Simulation summary

Task: estimate the PBE result for a tungsten-on-tantalum substitution in M'-YTaO$_{4}$ [P2/c] (1 out of 4).
Answer: net spin magnetization integrated over the cell 1 μB and maximum local spin moment 0.891 μB

Q: What does PBE give for a (110) slab of BaMg$_{2}$N$_{2}$ [P2/m] (thickness t = 5.4 Å)?
A: The E$_{surf}$ is -0.01 J/m².